Simulation summary

r²SCAN run on Cr8BC3 (P422) finished: crystallographic density Dx = 7.178 g/cm³, mean NN distance = 2.123 Å, cell parameter a = 4.955 Å, c = 4.361 Å, average distance from B to its 10 nearest neighbors = 2.165 Å, average distance from C to its 10 nearest neighbors = 2.141 Å
HSE06 run on sodium orthothioborate (Na3BS3) (C2/c), neutral vacancy on the boron sublattice, periodic cell with 28 atoms (remark: doubtful: the run may have ended in a false, metastable or unconverged electronic or spin state) finished: theoretical largest spacing between adjacent energy levels near the Fermi level = 1.624 eV, total spin magnetic moment of the cell = 0.000 μ_B, maximum atom-resolved spin moment = 0.000 μ_B
PBEsol run on La3Ag2Al7 (R-3m), substitutional copper impurity at the silver site, site fraction 1/8 finished: density of states within about 0.4 eV of the Fermi energy = 0.419 states/eV per atom
r²SCAN run on Na5AgAs2S8 (Pm) finished: atomic volume = 25.7 Å^3/atom
r2SCAN+SOC run on Ti4MoBi (C2/m), (110) surface plane, 12.9 Å thick finished: work function = 3.89 eV
PBEsol run on TiCoPtGa (R3m), neutral vacancy on the gallium sublattice, periodic cell with 32 atoms finished: average outward breathing displacement of the defect's nearest neighbours = -0.064 Å, greatest distance moved by any host atom = 0.083 Å
HSE06 run on ZnVAlO4 (Imma), neutral O vacancy (next to 2 Al, 1 V and 1 Zn), 28-atom cell, from the pure elements (remark: doubtful: it includes the strain energy of another functional's geometry) finished: defect formation energy = 5.75 eV
r2SCAN+rVV10 run on germanium diiodide (GeI2) (P6_3mc), sheet, 1-layer finished: valence band maximum below the vacuum level = 6.02 eV